First-principles data

Calculations on Hf in FER-type silica with 2 Ge with PBE-D3 yield a binding of H2O of 87.3 kJ/mol, a density of 2.10 g/cm³ and a largest sphere that passes of 4.3 Å.